According to HSE, the Ba<sub>2</sub>TiMnSe<sub>6</sub>(10-10) surface (space group P-3m1, No. 164) (18.0 Å thick) (remark: not the ground state) has a work function of 4.2 eV.

According to HSE06+D3, a sheet of Mg2Al2Se3Te2 (space group P-3m1) (2 layers) has a mean electron mass of 0.27 electron masses.

According to r2SCAN+D3(BJ), Bi substituting for Hf in HfTiTe4 (space group P2/m) (1 in 4) has a density of states within about 0.4 eV of the Fermi level of 0.277 states/eV per atom.

According to GGA-PBEsol, the Al<sub>Pt</sub> defect (next to 8 Co and 4 Pt) in Fe<sub>3</sub>Co<sub>2</sub>Pt<sub>7</sub>Ni<sub>2</sub> (space group P4/mmm, No. 123) (x_Al = 7.14%) has a lattice constant a of 2.665 Å, a lattice constant c of 25.68 Å, a mean distance from the doped site to its 12 nearest neighbours of 2.643 Å and a change in volume per atom of -0.555 %.

At the HSE level, the Sb<sub>P</sub> defect (next to 3 Al and 1 In) in In<sub>5</sub>AlP<sub>2</sub>As<sub>4</sub> (space group P3m1, No. 156) (1 of 8 replaced) (remark: doubtful: it includes the strain energy of another functional's geometry) shows a substitution energy of 0.3 eV.

According to SevenNet-0 (machine-learned potential), the Sn<sub>Mg</sub> defect in hcp magnesium (1 of 36 replaced) has a substitution energy of -0.4 eV.

According to r²SCAN, the MgRu<sub>2</sub>Ge<sub>2</sub>(100) surface (space group I4/mmm, No. 139) (8.4 Å thick) has a mean distance to the nearest neighbour of 2.501 Å, a distance between the film's outermost nuclei of 6.645 Å and a shortest distance between two atoms of 2.384 Å.

According to r2SCAN+rVV10, NbCr2S6 (space group C2/m) has a density of states within about 0.4 eV of the Fermi level of 0.401 states/eV per atom, a spin polarisation near the Fermi level of 64.57 % and a largest spin moment on one atom of 2.816 μB.

At the r2SCAN+rVV10 level, the TiNbMnRu(110) surface (space group F-43m, No. 216) (4.3 Å thick) (remark: doubtful) shows a calculated band gap of 0.0 eV.

According to r²SCAN, the Co<sub>Mo</sub> defect in tetragonal strontium molybdate (x_Co = 12.5%) has a lattice constant a of 5.394 Å, a lattice constant c of 12.01 Å and a change in volume per atom of -0.445 %.

At the HSE level, Sn<sub>2</sub>SiSe<sub>3</sub>S (space group Cm, No. 8) shows an energy of formation of -0.4 eV per atom.

According to GAM, the V<sub>Sn</sub><sup>×</sup> defect in ScCuSnS<sub>3</sub> (space group Cmc2<sub>1</sub>, No. 36) (36-atom supercell) has a calculated widest gap near the Fermi level of 1.344 eV and a calculated gap between filled and empty levels of 0.000 eV.

At the GGA-PBEsol level, the Hf<sub>Zr</sub> defect (site 1 of 2) in Zr<sub>3</sub>N<sub>2</sub> (space group C2/m, No. 12) (1 of 21 replaced) shows a density of states within about 0.4 eV of the Fermi level of 0.447 states/eV per atom.

According to vdW-DF2, a nanosheet of MgMn<sub>2</sub>Cl<sub>6</sub> (space group C2/m, No. 12) (2-layer) (remark: not the ground state) has an electron affinity of 5.3 eV.

At the HSE level, the La<sub>2</sub>WN<sub>4</sub>(010) surface (space group Fddd, No. 70) (8.0 Å thick) shows a calculated band gap of 1.8 eV.

At the GGA-PBEsol level, lithium superoxide (space group Pbca, No. 61) shows an energy of formation of -1.0 eV per atom.